Task: estimate the rev-vdW-DF2 result for cyclo[CH(SiI₂)CHCHCHCH](ads) on Mo₃Si(110), Si-terminated.
Answer: net Bader charge on the adsorbate -1.60 e, work function change on adsorption (one adsorbate per 1.35 nm²) -0.09 eV and highest harmonic wavenumber of the adsorbate 3014 cm-1

Task: estimate the r²SCAN+rVV10 result for Hf(OMe)4 adsorbed on amorphous Si2N2O with 1.7 NH2, 3.4 OH and 3.4 NH per nm² (0.85 intact molecules per nm²) (remark: one small patch, and a learned potential made the glass; the surface is metastable, as it has a lower form).
Answer: net Bader charge on the adsorbate 0.01 e and vacuum level shift on adsorption -0.36 eV

Q: What does r²SCAN+rVV10 give for iPrOH adsorbed on bare Mo(110) (coverage 0.89 per nm², intact)?
A: The net Bader charge on the adsorbate is -0.04 e and the work function change on adsorption is -1.03 eV.

Q: What does r²SCAN+rVV10 give for BuPO3H2 adsorbed on Ru(0001), with a full layer of H in fcc hollows (0.63 intact molecules per nm²)?
A: The net Bader charge on the adsorbate is -0.02 e and the work function change on adsorption is -0.37 eV.

Task: estimate the r²SCAN+rVV10 result for SiH2(NHtBu)2 adsorbed on dried amorphous SiO2, with strained, exposed Si and 1.4 free OH per nm² (0.69 intact molecules per nm²) (remark: one small patch, and a learned potential made the glass; the surface is metastable, as it has a lower form).
Answer: net Bader charge on the adsorbate 0.12 e and vacuum level shift on adsorption -1.31 eV

Task: estimate the rev-vdW-DF2 result for Ta(CH3)(NH3)Cl2 adsorbed on N-terminated ε-TaN(10-11) (remark: some starts fell apart, so it may be short-lived).
Answer: net Bader charge on the adsorbate 0.09 e, work function change on adsorption (one adsorbate per 1.12 nm²) -0.78 eV and highest harmonic wavenumber of the adsorbate 3441 cm-1

Q: What does r²SCAN+rVV10 give for Ta(NMe2)5 adsorbed on β-Si3N4(0001) with 6.0 F and 6.0 NH per nm² (0.67 intact molecules per nm²)?
A: The net Bader charge on the adsorbate is 0.04 e and the vacuum level shift on adsorption is -0.26 eV.

Task: estimate the rev-vdW-DF2 result for CoH(PF3)2 adsorbed on Al/Co-terminated CoAl(110) (remark: some starts fell apart, so it may be short-lived).
Answer: net Bader charge on the adsorbate -0.64 e, work function change on adsorption (one adsorbate per 0.91 nm²) 0.51 eV and highest harmonic wavenumber of the adsorbate 1430 cm-1